When Hg4CdS5 (P3m1, No. 156) is calculated with r²SCAN+rVV10, the shear modulus is 14 GPa and the elastic modulus is 38 GPa.